Calculated properties

## CdSn6ZnO8 (Pm), neutral O vacancy (site 6 of 8), 32-atom cell, from the pure elements
rVV10 results
formation energy E_f: 2.70 eV

## MgO7Si2Zr (C2), V_Si[0], supercell size: 33 atoms, reference: pure elements
DFT (PBEsol) results
formation energy E_f: 15.37 eV

## Al9NbTiW (Cm), V_Al[0] (next to 8 Al, 3 Nb and 1 Ti), supercell size: 36 atoms, reference: pure elements
r2SCAN meta-GGA results
formation energy E_f: 2.64 eV

## Cd4S3Se (Pm), Cd_i[0], supercell size: 32 atoms, reference: pure elements
SevenNet-0 (machine-learned potential) results
formation energy E_f: 1.16 eV

## CaZn4Si3 (P4/mmm), neutral Zn vacancy, 32-atom cell, from the pure elements
PET-OMat-S (machine-learned potential) results
formation energy E_f: 0.45 eV

## YSc2InN4 (P2/m), neutral N vacancy (next to 2 In, 3 Sc and 1 Y), 32-atom cell, from the pure elements
PET-OMat-S (machine-learned potential) results
formation energy E_f: 2.10 eV

## Pd12TaY3 (P4/mmm), Y_Pd[0] (site 4 of 5), supercell size: 32 atoms, reference: pure elements
rMS-RPBEl results
remark: doubtful: it includes the strain energy of another functional's geometry
formation energy E_f: 1.26 eV

## Cd4S3Te (Pm), S_Te[0], supercell size: 32 atoms, reference: pure elements
HSE06 hybrid DFT results
remark: doubtful: it includes the strain energy of another functional's geometry
formation energy E_f: -0.59 eV

## HfSe2Te2Zr (P-3m1), Te_Se[0] (next to 3 Hf), supercell size: 48 atoms, reference: pure elements
PET-OMat-S (machine-learned potential) results
remark: doubtful: it includes the strain energy of another functional's geometry
formation energy E_f: 0.83 eV

## La5Ru3Al2 (I213), neutral Al vacancy, 40-atom cell, from the pure elements
HSE06 hybrid DFT results
remark: doubtful: it includes the strain energy of another functional's geometry
formation energy E_f: 2.01 eV

## Ge4La2Pd3Zn (P-4m2), V_Pd[0] (4-fold site), supercell size: 30 atoms, reference: pure elements
HSE06 hybrid DFT results
remark: doubtful: it includes the strain energy of another functional's geometry
formation energy E_f: 2.33 eV

## Co2FeNi4Pt (Pmmm), V_Co[0], supercell size: 32 atoms, reference: pure elements
r2SCAN+rVV10 results
formation energy E_f: 1.61 eV

## Al3Ca4Si (Pmm2), Al_i[0], supercell size: 32 atoms, reference: pure elements
r2SCAN meta-GGA results
formation energy E_f: 0.60 eV

## CdO4Zn3 (R-3m), V_Zn[0] (site 1 of 2), supercell size: 32 atoms, reference: pure elements
DFT (PBEsol) results
formation energy E_f: 4.27 eV

## BiCa3O6 (R-3), V_Bi[0] (site 2 of 2), supercell size: 40 atoms, reference: pure elements
DFT (PBEsol) results
remark: doubtful: two programs disagree under PBEsol
formation energy E_f: 3.67 eV

## YSc2N3 (P-3m1), neutral Y vacancy, 24-atom cell, from the pure elements
PET-MAD-S 1.6 (machine-learned potential) results
formation energy E_f: 8.23 eV

## Ag4BaCa2La (R-3m), La_Ca[0], supercell size: 32 atoms, reference: pure elements
MACE-MPA-0 (machine-learned potential) results
formation energy E_f: 0.29 eV

## Mg2O6SnZr (R3), V_Mg[0] (site 1 of 2), supercell size: 40 atoms, reference: pure elements
DFT (PBEsol) results
formation energy E_f: 9.01 eV

## AsBaCu (P63/mmc), V_As[0], supercell size: 24 atoms, reference: pure elements
rMS-RPBEl results
remark: doubtful: it includes the strain energy of another functional's geometry
formation energy E_f: 3.32 eV

## Ag3NaS2 (Fd-3m), V_Ag[0], supercell size: 24 atoms, reference: pure elements
DFT (PBEsol) results
formation energy E_f: 0.53 eV

## MgTa2Pd9 (P4/mmm), neutral Ta-on-Pd antisite (site 3 of 4), 24-atom cell, from the pure elements
PET-MAD-S 1.6 (machine-learned potential) results
formation energy E_f: 1.16 eV

## KNa2BiBr6 (R3), neutral K interstitial, 30-atom cell, from the pure elements
r2SCAN meta-GGA results
formation energy E_f: -0.94 eV

## AgAuPd6 (P4/mmm), Pd_Ag[0], supercell size: 32 atoms, reference: pure elements
r2SCAN+SOC results
remark: doubtful: it includes the strain energy of another functional's geometry
formation energy E_f: 0.21 eV

## HfOZr (P3m1), V_O[0], supercell size: 27 atoms, reference: pure elements
r2SCAN meta-GGA results
formation energy E_f: 5.44 eV